Calculated properties

Task: estimate the HSE06 on r2SCAN geometries result for an In atom (bonded to 5 O; to 6 O without the defect; 2.41 Å from the defect) at an O vacancy (charge 0; the missing O was bonded to 1 In, 1 Ga and 1 Zn; nearest metals Ga at 1.7 Å, Zn at 1.8 Å, In at 2.4 Å, Zn at 3.2 Å and In at 3.4 Å) in amorphous InGaZnO4 (a-InGaZnO4) (remark: such values missed their lab check, which had only other elements; a learned potential made the glass).
Answer: C_Q (e²qQ/h) of ¹¹⁵In -160 MHz

Task: estimate the GGA-PBEsol result for the band of the rock of CH3 bonded to N (mixed with the umbrella of CH3 bonded to Si; the highest in wavenumber of 4 such; one mode per cell) at the reacting site after the step SiMe3(NMe2) → SiMe3* + NMe2* on bare AlN(10-10) (0.9 nm² cell) (remark: not checked against measurements; the product may have lower forms).
Answer: surface-normal component of the infrared intensity per cell 31 km/mol

Q: What does optB88-vdW//r2SCAN+rVV10 give for the reaction O-[C3H9Si]* + MoO2Cl2 → O-MoOCl2(O[C3H9Si])* at a full inhibitor layer of (dimethylamino)trimethylsilane (bound by SiMe3(NMe2) + H* → SiC3H9* + C2H7N; 3.4 per nm²), less one molecule per cell, on Si(100)-(2×1), with one OH and one H on each dimer, and every OH on the same side of the row (1.18 nm² cell) (remark: not checked against measurements)?
A: The apparent barrier (transition state vs. separated reactants) is 0.61 eV, the transition-state energy relative to the adsorbed state is 1.50 eV and the reaction energy with the products still adsorbed, referenced to the separated reactants is -0.75 eV.

Q: What does r2SCAN ΔSCF give for Se substituting for O in monoclinic HfO2 (P21/c) (charge +2, on the O site with 3 Hf at 2.04 to 2.14 Å, atom: Hf with 6 O at 2.03 to 2.22 Å and 1 Se at 2.63 Å, 2.3 Å from the defect) (remark: such values missed their lab check, which had only other elements; the frozen core may make Hf's shifts 10 to 20% too large)?
A: The ΔE_B(Hf 4f) relative to the perfect crystal is 0.36 eV, the Hf 4f initial-state CLS vs. defect-free bulk is 0.56 eV and the final-state contribution to the Hf 4f core-level shift relative to the perfect crystal is -0.20 eV.

Task: estimate the r2SCAN+rVV10 result for the reaction O-H* + Ru(EtCp)2 → O-Ru(EtCp)* + EtCpH (Ru(EtCp)2 = bis(ethylcyclopentadienyl)ruthenium) at a full inhibitor layer of butyltrihydroxysilane (bound by Si(nBu)(OH)3 + H* → SiC4H11O2* + H2O; 2.8 per nm²), less one molecule per cell, on amorphous SiO2 with 4.1×10¹⁴ OH/cm² (A = 1.45 nm² per cell) (remark: an unconfirmed saddle; one patch of a glass that a learned potential made; the slab has a lower form).
Answer: H–C distance between the reacting atoms in the transition state 1.41 Å, Ru–O distance between the reacting atoms in the transition state 2.29 Å, O–H distance between the reacting atoms in the transition state 1.22 Å, transition-state Ru···C separation, minimum of 5 reacting pairs 2.19 Å and reacting ruthenium–carbon distance at the transition state, longest of 5 2.96 Å

Q: What does HISS give for F occupying the oxygen site in amorphous 2:1:1 In-Ga-Zn oxide (oxygen position formerly bound to four indium atoms at 2.10, 2.17, 2.19 and 2.38 Å, Fermi level at the bottom of the conduction band, relative to half a molecule each of F2 and O2) (remark: a learned potential made the glass; not checked against measurements; one site in one model; the ion has left its site, so it's more like an interstitial near a neutral vacancy)?
A: The energy required to form the defect in charge state -1 is 0.62 eV.

Task: estimate the rev-vdW-DF2 result for the reaction C2H5* → CH3* + CH2* on Mo(321) (remark: not checked against measurements).
Answer: reaction energy E_rxn, non-interacting separate adsorbates -0.22 eV

Q: What does GGA-PBEsol give for ScNiAl2 (Cmcm) (crystal structure from r2SCAN, cell edges a, c, b in order of increasing length)?
A: The G/A (ballistic) across (111) is 0.522 ×10¹⁵ S/m².

Task: estimate the ωB97X-D3(BJ) result for gaseous ZnCl2(C2H4)⁺ (doublet, in loosely held pieces, cation of: dichloro(ethylene)zinc) (remark: DFT may falsely share the charge between the ion's pieces).
Answer: zero point energy (ZPE) 1.496 eV

Q: What does LAK on r2SCAN geometries give for InGaZnO4:Ce (R3m, 11.1% substitution on the Ga site, [Ce] = 1.4×10²¹ cm⁻³) (crystalline, Ga and Zn in distinct layers, ordered neutral dopants, lattice constants fixed at pristine r2SCAN values, SOC neglected) (remark: not checked against measurements; dopant states pin the Fermi level, so the carrier count is an estimate)?
A: The mean energy of the second-lowest majority-spin Ce f level in the conduction band (above the valence band edge) is 3.93 eV, the bottom of the second-lowest majority-spin Ce f level in the conduction band (above the valence band edge) is 3.78 eV, the top of the second-lowest majority-spin Ce f level in the conduction band (above the valence band edge) is 4.20 eV, the filling of the second-lowest majority-spin Ce f level in the conduction band is 0.0 % and the share on Ce of the second-lowest majority-spin Ce f level in the conduction band is 90 %.

Q: What does r2SCAN-D4//ωB97X-D3(BJ) give for the gas-phase dissociative electron attachment e⁻ + Ta(NEt)H3 → TaH3⁻ + NEt (remark: not checked against measurements)?
A: The thermochemical reaction threshold ΔE(0 K) is 5.45 eV.

Q: What does scalar-relativistic Hartree-Fock give for a two-atom system of uncharged C and I in free space (collision treated classically, repulsive wall only, lowest state found, as a function of relative translational energy) (remark: not checked against measurements)?
A: The σ_MT(E = 100 eV) is 3.15 Å², the σ_MT(E = 300 eV) is 1.74 Å², the σ_MT(E = 1000 eV) is 0.808 Å² and the σ_MT(E = 3000 eV) is 0.346 Å².

Q: What does LDA on r2SCAN+rVV10 geometries give for a free-standing (-111) film of 6 cation layers cut from monoclinic (P21/c) HfO2 (bare, doped with 2 La for Hf and 1 O vacancy per 44 Å² cell, dopants in the outermost cation layer) (remark: not checked against measurements)?
A: The solution energy (hexagonal La2O3 consumed, monoclinic HfO2 formed) is -0.638 eV per La and the doping-induced change in the vacuum level difference (dopant-side surface minus opposite surface) is -1.63 eV.

Task: estimate the harmonic transition-state theory on rev-vdW-DF2 result for the loss of one H atom from adsorbed PH3 to the Rh(111) surface, leaving PH2* and H* (remark: this method missed its lab check on barriers; the saddle is mainly another motion than the bond's breaking).
Answer: log₁₀ of the forward rate constant k_f (s⁻¹) at 200 °C 11.1, log₁₀ of the forward rate constant k_f (s⁻¹) at 300 °C 11.3, log₁₀ of the forward rate constant k_f (s⁻¹) at 400 °C 11.4, log10(k_rev/s⁻¹) at 300 °C, per site at unit coverages 4.5 and log10 γ at 300 °C, γ = reaction probability per gas-surface collision 0.0

Q: What does PBE0-D3(BJ)//ωB97X-D3(BJ) give for the gas-phase dissociative ionization e⁻ + Ni(OH)(Me-amd) → Ni(Me-amd) + OH⁺ + 2 e⁻ (Me-amd: N,N'-dimethylacetamidinato) (remark: not checked against measurements)?
A: The thermochemical reaction threshold ΔE(0 K) is 16.84 eV.

Q: What does r2SCAN+rVV10 give for a free-standing (010) film of 6 cation layers cut from monoclinic (P21/c) Hf0.5Zr0.5O2 (Hf and Zr in alternate planes, with 2 H2O taken up on each face per 27 Å² cell) (remark: not checked against measurements)?
A: The mean QTAIM charge of the cations in cation plane 1 from the surface (top and bottom averaged) is 2.69 e, the mean QTAIM charge of the cations in cation plane 2 from the surface (top and bottom averaged) is 2.66 e and the mean QTAIM charge of the cations in cation plane 3 from the surface (top and bottom averaged) is 2.66 e.